Calculated properties

crystal, system, functional, remark, "core-level Ru 3d5/2 binding energy (from the Fermi level, calibrated to one measured line) [eV]", core-level Ru 3d5/2 binding-energy shift (relative to the substrate's own line) [eV]
clean Ru(0001), "surface Ru atom (bonded to 9 Ru, and to Cl and W of the adsorbate; 0.1 Å above the adsorbate-free surface's top heavy atom; one of 2 alike) beside reacted WCl6 (split into Cl4W (on Ru) and 2 × Cl (on Ru)), at a coverage of 0.99/nm²", PBEsol ΔSCF on r2SCAN+rVV10 geometries, "its lab check passed, but had no case like this; other products may be lower", 279.76, -0.23